Computed values

rhombohedral As2 Se2 Te1 (#160), (0001) surface by r2SCAN+D4 -> surface energy 0.2 J/m²